First-principles data

At the transition-state theory on r²SCAN+rVV10 level, the reaction O-H* + Hf(NMe2)4 → O-Hf(NMe2)3* + HNMe2 (Hf(NMe2)4 = tetrakis(dimethylamido)hafnium) at a full inhibitor layer of acetylacetone (enol) (bound by Hacac + OH* → C5H7O2* + H2O; 2.8 per nm²) on Cu2O(100) slab with 5.6 bridge-bonded OH per nm² (native Cu oxide model) (1.43 nm² supercell, gas pressure 10 Pa) (remark: not checked against measurements; with estimated vibrations) shows a Arrhenius activation energy of the reaction from the adsorbed state (250 °C) of 2.08 eV, a log10 of the prefactor of the reaction from the adsorbed state in s⁻¹ (250 °C) of 9.9, a log10 of the rate constant of the reaction from the adsorbed state in s⁻¹ (250 °C) of -10.1, a log10 of the reverse rate constant in s⁻¹ (250 °C) of 5.6 and a log10 of the reaction probability per collision (250 °C) of -24.3.

At the transition-state theory on r²SCAN+rVV10 level, the reaction O-H* + Ru(EtCp)2 → O-Ru(EtCp)* + EtCpH (Ru(EtCp)2 = bis(ethylcyclopentadienyl)ruthenium) at a full inhibitor layer of butanethiol (bound by BuSH + OH* → C4H9S* + H2O; 3.1 per nm²) on OH-terminated amorphous Ta2O5 (4.7 OH nm⁻²) (1.27 nm² supercell, gas pressure 10 Pa) (remark: not checked against measurements; from a constrained structure, not a true saddle; one patch of a glass that a learned potential made; the slab has a lower form; with estimated vibrations) shows a Arrhenius activation energy of the reaction from the adsorbed state (250 °C) of 1.49 eV, a log10 of the prefactor of the reaction from the adsorbed state in s⁻¹ (250 °C) of 12.0, a log10 of the rate constant of the reaction from the adsorbed state in s⁻¹ (250 °C) of -2.3, a log10 of the reverse rate constant in s⁻¹ (250 °C) of 13.0 and a log10 of the reaction probability per collision (250 °C) of -13.5.

At the transition-state theory on optB88-vdW//r²SCAN+rVV10 level, the reaction N-H* + Ru(EtCp)2 → N-Ru(EtCp)* + EtCpH (Ru(EtCp)2 = bis(ethylcyclopentadienyl)ruthenium) at a full inhibitor layer of benzotriazole (bound by benzotriazole + NH2* → C6H4N3* + NH3; 3.4 per nm²), less one molecule per cell, on amorphous Si3N4 with 4.3×10¹⁴ cm⁻² NH2 and 4.3×10¹⁴ cm⁻² NH (1.16 nm² supercell, gas pressure 10 Pa) (remark: not checked against measurements; its edge-sharing tetrahedra may be unusually reactive; one patch of a glass that a learned potential made; the slab has a lower form; with estimated vibrations) shows a Arrhenius activation energy of the reaction from the adsorbed state (250 °C) of 2.73 eV, a log10 of the rate constant of the reaction from the adsorbed state in s⁻¹ (250 °C) of -13.4, a log10 of the reverse rate constant in s⁻¹ (250 °C) of 5.9, a Arrhenius activation energy of desorption of the gaseous product (250 °C) of 0.84 eV, a log10 of the rate constant of desorption of the gaseous product in s⁻¹ (250 °C) of 10.3 and a log10 of the reaction probability per collision (250 °C) of -19.4.

At the transition-state theory on optB88-vdW//r²SCAN+rVV10 level, the reaction OH* + BuSH → SBu* + H2O (BuSH = butanethiol) on 4H-SiC(0001) with each outermost Si atom capped by a single OH (0.98 nm² supercell, gas pressure 10 Pa) (remark: r2SCAN+rVV10 missed its lab check on sticking probabilities; a higher saddle may lie on the way; on the hexagonally stacked one of this polytype's two terraces) shows a Arrhenius activation energy of the reaction from the adsorbed state (250 °C) of 3.29 eV, a log10 of the rate constant of the reaction from the adsorbed state in s⁻¹ (250 °C) of -21.2, a log10 of the reverse rate constant in s⁻¹ (250 °C) of -10.0 and a log10 of the reaction probability per collision (250 °C) of -33.3.

At the transition-state theory on r²SCAN+rVV10 level, the reaction iPrOH → OiPr* + H* (by O-H scission; iPrOH = isopropanol) on clean Cu(111) surface (0.88 nm² supercell, gas pressure 10 Pa) (remark: this method missed its lab check on sticking probabilities) shows a Arrhenius activation energy of the reaction from the adsorbed state (250 °C) of 0.87 eV, a log10 of the prefactor of the reaction from the adsorbed state in s⁻¹ (250 °C) of 12.8, a log10 of the rate constant of the reaction from the adsorbed state in s⁻¹ (250 °C) of 4.4, a log10 of the reverse rate constant in s⁻¹ (250 °C) of 2.0 and a log10 of the reaction probability per collision (250 °C) of -5.8.

At the transition-state theory on r²SCAN+rVV10 level, the reaction [C2H3O2]* + Mo(CO)6 → [C2H3O2]Mo(CO)5* + CO at a full inhibitor layer of acetic acid (bound by AcOH + OH* → C2H3O2* + H2O; 3.4 per nm²) on amorphous SiO2 with 4.1 OH per nm² (1.45 nm² cell, gas at 10 Pa) (remark: not checked against measurements; from a constrained structure, not a true saddle; one patch of a glass that a learned potential made; the slab has a lower form; with estimated vibrations) shows a Arrhenius activation energy of the reaction from the adsorbed state (250 °C) of 1.38 eV, a log10 of the prefactor of the reaction from the adsorbed state in s⁻¹ (250 °C) of 12.5, a log10 of the rate constant of the reaction from the adsorbed state in s⁻¹ (250 °C) of -0.8, a log10 of the reverse rate constant in s⁻¹ (250 °C) of 7.3 and a log10 of the reaction probability per collision (250 °C) of -11.5.

At the transition-state theory on r²SCAN+rVV10 level, the reaction O-[C3H9Si]* + Mo(NMe2)4 → O-Mo(NMe2)3* + [C3H9Si]NMe2 (Mo(NMe2)4 = tetrakis(dimethylamido)molybdenum) at a full inhibitor layer of (dimethylamino)trimethylsilane (bound by SiMe3(NMe2) + H* → SiC3H9* + C2H7N; 2.7 per nm²) on OH-terminated amorphous Al2O3 (7.2 OH nm⁻²) (1.11 nm² supercell, gas pressure 10 Pa) (remark: not checked against measurements; one patch of a glass that a learned potential made; the slab has a lower form; with estimated vibrations) shows a Arrhenius activation energy of the reaction from the adsorbed state (250 °C) of 2.18 eV, a log10 of the prefactor of the reaction from the adsorbed state in s⁻¹ (250 °C) of 9.4, a log10 of the rate constant of the reaction from the adsorbed state in s⁻¹ (250 °C) of -11.5, a log10 of the reverse rate constant in s⁻¹ (250 °C) of 10.5 and a log10 of the reaction probability per collision (250 °C) of -25.0.

At the transition-state theory on r²SCAN+rVV10 level, the reaction butanal → C4H7O* + H* (as an enolate) on OH-terminated amorphous HfO2 (6.7 OH nm⁻²) (1.19 nm² supercell, gas pressure 10 Pa) (remark: this method missed its lab check on sticking probabilities; one patch of a glass that a learned potential made) shows a Arrhenius activation energy of the reaction from the adsorbed state (250 °C) of 0.75 eV, a log10 of the prefactor of the reaction from the adsorbed state in s⁻¹ (250 °C) of 12.6, a log10 of the rate constant of the reaction from the adsorbed state in s⁻¹ (250 °C) of 5.4, a log10 of the reverse rate constant in s⁻¹ (250 °C) of 7.2 and a log10 of the forward rate per site in s⁻¹, ignoring the reverse reaction (250 °C) of 2.7.

According to transition-state theory on optB88-vdW//r²SCAN+rVV10, the reaction [C2H5O]* + Hf(NMe2)4 → NMe2* + [C2H5O]Hf(NMe2)3 (Hf(NMe2)4 = tetrakis(dimethylamido)hafnium) at a full inhibitor layer of ethanol (bound by EtOH → C2H5O* + ½ H2; 6.7 per nm²), less one molecule per cell, on bare TiN(100) (1.78 nm² cell, gas at 10 Pa) (remark: not checked against measurements; with estimated vibrations) has a Arrhenius activation energy of the reaction from the adsorbed state (250 °C) of 2.61 eV, a log10 of the rate constant of the reaction from the adsorbed state in s⁻¹ (250 °C) of -17.4 and a log10 of the reaction probability per collision (250 °C) of -28.8.

At the transition-state theory on r²SCAN+rVV10 level, the reaction MoO2Cl2 → MoOCl2* + O* at a full inhibitor layer of butylphosphonic acid (bound by BuPO3H2 → PC4H10O3* + ½ H2; 5.4 per nm²) on clean W(110) surface (1.48 nm² supercell, gas pressure 10 Pa) (remark: not checked against measurements; a higher saddle may lie on the way; from a constrained structure, not a true saddle; other bonds change too; the adsorbed precursor is ionized, so this holds only at about one per cell; the inhibitors move aside, over an unknown barrier; the top may be a constrained point on the way into the layer; with estimated vibrations) shows a Arrhenius activation energy of the reaction from the adsorbed state (400 °C) of 1.81 eV, a log10 of the prefactor of the reaction from the adsorbed state in s⁻¹ (400 °C) of 12.0, a log10 of the rate constant of the reaction from the adsorbed state in s⁻¹ (400 °C) of -1.5 and a log10 of the forward rate per site in s⁻¹, ignoring the reverse reaction (400 °C) of -6.7.

At the transition-state theory on optB88-vdW//r²SCAN+rVV10 level, the reaction RuCp2 → C10H9Ru* + H* (by C-H scission; RuCp2 = bis(cyclopentadienyl)ruthenium) at a full inhibitor layer of butylphosphonic acid (bound by BuPO3H2 → PC4H10O3* + ½ H2; 5.7 per nm²) on clean Ru(0001) surface (1.57 nm² supercell, gas pressure 10 Pa) (remark: not checked against measurements; a structure isn't fully relaxed; an inhibitor lifts off the surface, over an unknown barrier; from a constrained structure, not a true saddle; includes a rearrangement of the surface; the inhibitors move aside, over an unknown barrier; the reference layer relaxed to a lower form; with estimated vibrations) shows a Arrhenius activation energy of the reaction from the adsorbed state (250 °C) of 5.04 eV, a log10 of the rate constant of the reaction from the adsorbed state in s⁻¹ (250 °C) of -36.5 and a log10 of the reaction probability per collision (250 °C) of -45.9.

According to transition-state theory on optB88-vdW//r²SCAN+rVV10, the reaction HfCl4 → HfCl3* + Cl* at a full inhibitor layer of aniline (bound by aniline → C6H6N* + H*; 2.7 per nm²), less one molecule per cell, on bare NiSi(010), in the setting Pnma, whose b is the shortest axis (1.13 nm² cell, gas at 10 Pa) (remark: not checked against measurements; other bonds change too; the slab has a lower form; with estimated vibrations) has a Arrhenius activation energy of the reaction from the adsorbed state (250 °C) of 0.34 eV, a log10 of the rate constant of the reaction from the adsorbed state in s⁻¹ (250 °C) of 9.8, a log10 of the reverse rate constant in s⁻¹ (250 °C) of 12.5 and a log10 of the forward rate per site in s⁻¹, ignoring the reverse reaction (250 °C) of 4.1.